Simulation summary

[PBEsol ΔSCF on r²SCAN+rVV10 geometries] bare m-HfO₂(-111) surface, Cl atom (in Cl4Nb; bonded to Nb, and to Hf of the surface; one of 3 alike) of reacted NbCl5 (split into Cl4Nb (on Hf and O) and Cl (on Hf)), areal coverage of 0.76 per square nanometer (remark: not checked against measurements; other products may be lower): Cl 2p3/2 CLS relative to gas-phase NbCl₅ (Cl bonded to Nb, averaged over 5 atoms) = -1.89 eV
[r²SCAN ΔSCF on r²SCAN+rVV10 geometries] hydroxylated w-ZnO(0001) with a bridging OH coverage of 5.6 nm⁻², Cl atom (in Cl4Ta; bonded to Ta; Cl-Ta 2.33 Å; one of 2 alike) of reacted TaCl5 (split into Cl4Ta (on O and Zn) and Cl (on Zn)), areal coverage of 0.92 per square nanometer (remark: not checked against measurements; the slab has an unscreened polarization field; other products may be lower): Cl 2p3/2 CLS relative to gas-phase TaCl₅ (Cl bonded to Ta, averaged over 5 atoms) = -4.08 eV, Cl 2p3/2 initial-state CLS relative to the Cl bonded to Ta in the free TaCl₅ molecule, mean of 5 such atoms = -3.19 eV, ΔBE_final(Cl 2p3/2) vs. Cl bonded to Ta in gas-phase TaCl₅, averaged over 5 atoms of this kind = -0.89 eV
[r²SCAN ΔSCF on r²SCAN+rVV10 geometries] p(2×2)-O/Ir(111) (0.25 ML, fcc hollow), Cl atom (bonded to S; one of 2 alike) of intact adsorbed SOCl2, areal coverage of 0.98 per square nanometer (remark: not checked against measurements; at best metastable, as a reacted form is lower): BE(Cl 2p3/2) + Φ(adsorbate-free surface) − BE(Cl 2p3/2, Cl bonded to S in SOCl₂ gas) = -2.81 eV, Cl 2p3/2 BE shift, initial-state part (adsorbate-free surface WF added, reference: Cl bonded to S in gas-phase SOCl₂) = 0.18 eV, electronic relaxation part of the work-function-corrected chlorine 2p3/2 XPS shift vs. Cl attached to S in SOCl₂ vapour (Φ of the adsorbate-free surface added) = -2.99 eV
[PBEsol ΔSCF on r²SCAN+rVV10 geometries] hydroxylated hexagonal La₂O₃(0001) with a surface OH concentration of 10.0 × 10¹⁴ cm⁻², Cl atom (bonded to Mo, and to La of the surface; accepting 2 H bonds from O) of intact adsorbed MoO2Cl2, areal coverage of 0.83 per square nanometer (remark: not checked against measurements; one of several forms of this termination; the surface is metastable, as it has a lower form; partly dissociated, with a bond stretched by over 18%; a bond of the surface opens; a little less sure, as it converged slowly): ΔBE(Cl 2p3/2) vs. Cl bonded to Mo in MoO₂Cl₂(g) = -4.66 eV
[r²SCAN ΔSCF on r²SCAN+rVV10 geometries] hydroxylated α-Al₂O₃(0001) termination with 15.3 μ-OH/nm², Cl atom (in Cl2Zr; bonded to Zr; one of 2 alike) of the adsorbed product of the step O-H* + O-ZrCl3* → (O)2ZrCl2* + HCl (earlier: ZrCl4 binds at O-H and loses Cl as HCl), areal coverage of 0.73 per square nanometer (remark: not checked against measurements; the product may have lower forms): ΔBE(Cl 2p3/2) vs. Cl bonded to Zr in ZrCl₄(g) = -3.42 eV, ΔBE_initial(Cl 2p3/2) vs. Cl bonded to Zr in ZrCl₄(g) = -2.69 eV, final-state effect on the Cl 2p3/2 core-electron binding energy shift from Cl bonded to Zr in gaseous ZrCl₄ = -0.73 eV
[RPBE ΔSCF on r²SCAN+rVV10 geometries] bare Rh(111) surface, Cl atom (in Cl3W; bonded to W) of the adsorbed product of the step WCl4* → WCl3* + Cl* (earlier: WCl5 dissociates at its bond to Cl), areal coverage of 1.01 per square nanometer (remark: not checked against measurements; the product may have lower forms): BE(Cl 2p3/2) + Φ(adsorbate-free surface) − BE(Cl 2p3/2, Cl bonded to H in HCl gas) = -4.31 eV